H6SeSBr2 (space group #160)
functional: DFT (LDA)
remark: doubtful: it relaxed to a cell whose proportions differ from the given one's by over 8%
C33: 19.05 GPa
C44: 12.66 GPa
highest Γ-point phonon frequency of the simulation cell: 2074 cm⁻¹
excess enthalpy over a mechanical mixture of R3m H3SBr and R3m H3SeBr: 0.872 meV atom⁻¹
ν_VRH: 0.299

Hf2Zr2Al2C5 (space group #8), Fe_Al defect (4-fold site), 1 in 6
functional: DFT (PBEsol)
average DOS within approximately ±0.4 eV of the Fermi level: 0.360 states/eV per atom

(100) NaBeP surface (space group #129), 9.4 Å film
functional: WC
remark: doubtful: it includes the strain energy of another functional's geometry
surface energy: 0.6 J/m2

LaTiSb2 (space group #129)
functional: DFT (PBEsol)
minimum optical phonon frequency ω_min at the Γ point (imaginary modes negative): 67.60 cm⁻¹

RbAgBr3 (space group #87), V_Ag⁰ defect (site 2 of 2), 30-atom cell
functional: DFT (r2SCAN)
mean outward relaxation of the nearest neighbours around the defect: 0.142 Å
largest displacement magnitude among host-lattice atoms: 0.385 Å

Mg5Pt3 (space group I4/mcm), (101) surface, 4.7 Å film
functional: DFT (LDA)
remark: doubtful
average DOS within approximately ±0.2 eV of the Fermi level: 0.361 states/eV per atom

Mg2Hg2ZnS5 (space group #8), V_S⁰ defect (next to 1 Hg, 1 Mg and 2 Zn), 30-atom cell, from the pure elements
functional: hybrid DFT (HSE06)
E_f: 2.4 eV

Nb8Pd, (001)-oriented slab, about 14 Å thick ({110} on the underlying cubic axes), with Ta for the outermost Nb
functional: HISS+SOC
computed band gap Eg: 0.0 eV